Simulation summary

Ag₄HgGe₂S₇ [Cc] by r²SCAN+rVV10, harmonic → one-dimensional root-mean-square displacement of silver at 298 K from dispersion-corrected r2SCAN 0.2034 angstrom
ordered AgTe₀.₅S₁.₅ [Cc] by r²SCAN+rVV10, harmonic → one-dimensional root-mean-square displacement of silver at 298 K from dispersion-corrected r2SCAN 0.1949 angstrom